formula & symmetry & system & functional & remark & result \\
\hline
ZrAsS & Immm & - & r2SCAN+rVV10 & - & G-modulus 73 GPa; modulus of elasticity in tension 179 GPa \\
Fe5Al3Ge2 & Cmcm & - & r2SCAN & - & atomic volume 13.7 Å³/atom \\
K2ZnF4 & I4/mmm & - & HSE06 & - & calculated band gap 6.84 eV \\
AlIn$_{3}$P$_{4}$ & #215 & Ag on the In site & the study of a defect (r2SCAN, against HSE06's band edges, with one trapped carrier's self-interaction removed) & - & defect formation energy at mid-gap under the most favorable growth conditions 1.52 eV \\
Mo$_{3}$W$_{2}$Nb$_{4}$ & #164 & - & r2SCAN & - & r2SCAN-calculated oxygen adsorption energy ΔE_O -2.33 eV; r2SCAN-calculated carbon adsorption energy ΔE_C 0.51 eV; difference in adsorption energies (C minus O) at the r²SCAN level 2.84 eV \\
CaPd2O4 & I41/a & - & r2SCAN & - & highest magnetic moment on any atom 0.30 Bohr magnetons; μ$_{0M}$ 0.19 T; absolute value of the spin polarization at E$_{F}$ 50 %; lowest energy among non-FM spin configurations, referenced to FM 11 meV per magnetic atom \\
BaGeO3 & P63/mmc & - & HSE06 & - & calculated smallest direct gap 5.64 eV \\
Cd$_{3}$Sc & #194 & (21-30)-oriented surface & r2SCAN & - & surface formation energy 0.94 J/m² \\
PtSbTe & #198 & - & PBEsol & - & G-modulus 44 GPa; modulus of elasticity in tension 116 GPa \\
PbTeSe$_{3}$ & #14 & - & r2SCAN+rVV10 & - & ΔE$_{f}$ -0.22 eV/atom \\
MgB$_{4}$ (magnesium tetraboride) & #62 & - & r2SCAN+rVV10 & - & elongation of the equilibrium crystal shape 1.001; Wulff shape flatness 1.24; dominant facet family's share of the equilibrium crystal shape (ECS) area 31 %; area-averaged γ of the equilibrium crystal shape (ECS) 2.31 J/m²; ΔE$_{f}$ (5 nm particle) -0.018 eV/atom; equilibrium morphology sphericity 0.95 \\
X2-scandium oxyorthosilicate & - & (10-1)-oriented surface & DD-RSH-CAM, as a correction to r2SCAN+rVV10 & - & E$_{vac}$ − E$_{VBM}$ (DD-RSH-CAM) 9.80 eV; EA (DD-RSH-CAM) 1.42 eV \\
Ag$_{2}$Mg$_{4}$La & #136 & - & r2SCAN+rVV10 & - & elongation of the equilibrium crystal shape 1.04; Wulff shape flatness 1; area-averaged γ of the equilibrium crystal shape (ECS) 1.037 J/m²; ΔE$_{f}$ (5 nm particle) -0.012 eV/atom; equilibrium morphology sphericity 0.96 \\
Fe$_{2}$(CH$_{4}$N$_{2}$S)$_{2}$(NO)$_{4}$(S$_{2}$O$_{3}$) & #2 & - & r2SCAN+rVV10 & - & ΔE$_{f}$ -0.42 eV/atom \\
orthorhombic lanthanum titanium trioxide & - & (001)-oriented surface & r2SCAN+rVV10 & - & ionization potential (IP) 2.76 eV \\
Ni3Cu4Zn & C2/m & (100) surface & r2SCAN & - & surface formation energy 1.74 J/m² \\
AlY$_{3}$O$_{6}$ & #36 & Zn in an interstitial position & the study of a defect (r2SCAN, against HSE06's band edges) & - & defect formation energy at mid-gap under the most favorable growth conditions 3.23 eV; interstitial E$_{f}$ at E$_{F}$ = E$_{g}$/2 (elemental chemical potential) 3.23 eV \\
GaSc$_{4}$S$_{3}$ & #139 & - & r2SCAN+rVV10 & - & atomic volume 18.4 Å³/atom \\
Pt5GeP & P4/mmm & (102) surface & r2SCAN & perhaps lowered by a distortion & surface formation energy 0.87 J/m² \\
Zn2PN3 & Cmc21 & - & r2SCAN & - & ΔE$_{f}$ -0.54 eV/atom \\
Cs2Mo3O10 & C2/c & - & HSE06 & - & calculated smallest direct gap 5.15 eV; calculated band-gap energy (incl. SOC) 5.07 eV; crystal density 3.93 g/cm3; energy relative to competing phases -23 meV/atom \\
InIr$_{2}$Sc & #123 & (101)-oriented surface & r2SCAN & - & surface formation energy 1.87 J/m² \\
Sr$_{2}$Si$_{5}$N$_{8}$ & #31 & - & the study of doping limits (r2SCAN, against HSE06's band edges) & - & p-type pinning energy relative to the VBM 0.04 eV; n-type pinning energy below the CBM 1.05 eV \\
Cr$_{2}$ThGe$_{2}$C & #123 & - & r2SCAN & - & ΔE$_{f}$ -0.37 eV/atom \\